rhombohedral BiAlO3 (R3c), Sb substituting for Al, 1 in 8 by DFT-LDA (remark: doubtful: it includes the strain energy of another functional's geometry) → substitution energy E_sub 7.5 eV
Ga3Al2BAs6 (P1, no. 1), lead at the aluminum position (PbAl) (site 1 of 2), 1 in 4 by r2SCAN+rVV10 → substitution energy E_sub 2.4 eV
Rb3NaW2O8 (P-3m1, no. 164), molybdenum at the tungsten position (MoW), 1 in 6 by vdW-DF-cx (remark: doubtful: it includes the strain energy of another functional's geometry) → substitution energy E_sub 0.6 eV
B11 TiAu (P4/nmm), Co substituting for Ti, 1 in 16 by PET-OMat-S (machine-learned potential) → substitution energy E_sub 1.4 eV
rhombohedral perovskite LaCuO3, chlorine at the oxygen position (ClO), 1 in 24 by DFT-LDA (remark: doubtful: it includes the strain energy of another functional's geometry) → substitution energy E_sub 2.2 eV
Sc2Se (P-3m1, no. 164), tellurium at the selenium position (TeSe), 1 in 9 by DFT (PBEsol) → substitution energy E_sub 1.5 eV
ordered GeS0.25Se0.75 (Pc, no. 7), chlorine at the selenium position (ClSe) (site 2 of 3), 1 in 12 by hybrid DFT (HSE06) (remark: doubtful: it includes the strain energy of another functional's geometry) → substitution energy E_sub 0.7 eV
In3Ga5Te4Se4 (Pm, no. 6), phosphorus at the selenium position (PSe) (site 4 of 4), 1 in 8 by rVV10 → substitution energy E_sub 1.2 eV
magnesium orthosilicate (Fd-3m, no. 227), arsenic at the silicon position (AsSi), 1 in 8 by DFT (PBEsol) → substitution energy E_sub 6.0 eV
CdGa4Sb4Se (Cm, no. 8), tin at the antimony position (SnSb) (site 2 of 4), 1 in 12 by DFT (r2SCAN) → substitution energy E_sub 0.9 eV
Y2Pd2In (P4/mbm, no. 127), nickel at the palladium position (NiPd), 1 in 12 by DFT (r2SCAN) → substitution energy E_sub 1.1 eV
HfTi2NbN4 (Cmmm), B substituting for N (next to 2 Hf, 2 Nb and 2 Ti), 1 in 16 by DFT (PBEsol) (remark: doubtful: two programs disagree under PBEsol) → substitution energy E_sub 2.2 eV